Compound & Space group & System & Method & Remark & Result \\
\hline
NiZrSi$_{2}$ & Pmc2$_{1}$ & +0.5% equibiaxial strain in (100) & r²SCAN & - & density of states within about 0.2 eV of the Fermi level 0.542 states/eV per atom; energy relative to the unstrained cell 0.639 meV/atom; mean in-plane stress, positive in tension 1.436 GPa \\
VCr$_{2}$As$_{2}$I$_{2}$ & C2/m & +1.6% uniaxial strain parallel to [001] & GGA-PBEsol & - & density of states within about 0.2 eV of the Fermi level 0.363 states/eV per atom; spin polarisation near the Fermi level 48.64 %; largest spin moment on one atom 2.938 μB; energy relative to the unstrained cell 0.637 meV/atom; uniaxial stress, positive in tension 0.617 GPa \\
NbTiCl$_{6}$ & Fm$\bar{3}$m & - & WC & - & density of states within about 0.2 eV of the Fermi level 0.605 states/eV per atom \\
BaCs & C2/m & -0.5% uniaxial strain parallel to [010] & GGA-PBEsol & - & density of states within about 0.2 eV of the Fermi level 1.452 states/eV per atom; energy relative to the unstrained cell 0.046 meV/atom; uniaxial stress, positive in tension -0.023 GPa \\
NiCoRu$_{2}$ & P4/mmm & - & GGA-PBE & - & density of states within about 0.2 eV of the Fermi level 1.507 states/eV per atom; spin polarisation near the Fermi level -32.11 %; largest spin moment on one atom 1.605 μB \\
MnVO3 & R3c & - & r²SCAN & doubtful: it relaxed to a cell whose proportions differ from the given one's by over 8% & density of states within about 0.2 eV of the Fermi level 0.599 states/eV per atom; spin polarisation near the Fermi level -23.82 %; largest spin moment on one atom 3.409 μB \\
B2 RuTi & - & under biaxial strain of -2.4% in the (001) plane, other dimensions fixed & r²SCAN & - & density of states within about 0.2 eV of the Fermi level 0.228 states/eV per atom; mean Fermi velocity 7.811 10⁵ m/s; energy relative to the unstrained cell 33.62 meV/atom; mean in-plane stress, positive in tension -15.38 GPa \\
PbGa$_{2}$ & P$\bar{3}$m1 & - & LAK & - & density of states within about 0.2 eV of the Fermi level 0.413 states/eV per atom; mean Fermi velocity 12.16 10⁵ m/s \\
CrInCN & P4/mmm & cell parameters taken from InTiCN & AM05 & - & density of states within about 0.2 eV of the Fermi level 0.562 states/eV per atom; mean Fermi velocity 3.437 10⁵ m/s; spin polarisation near the Fermi level 69.05 %; largest spin moment on one atom 2.778 μB \\
Al$_{3}$Ga$_{3}$Au$_{2}$Ir$_{2}$ & Pm & - & r²SCAN & - & density of states within about 0.2 eV of the Fermi level 0.191 states/eV per atom \\
rammelsbergite (NiAs$_{2}$) & - & +2.4% equibiaxial strain in (001) & rev-vdW-DF2 & - & density of states within about 0.2 eV of the Fermi level 0.440 states/eV per atom; energy relative to the unstrained cell 10.78 meV/atom; mean in-plane stress, positive in tension 3.812 GPa \\
GeSb2Te4 & R-3m & -1.2% biaxial strain in the (0001) plane & r²SCAN & doubtful & density of states within about 0.2 eV of the Fermi level 0.310 states/eV per atom \\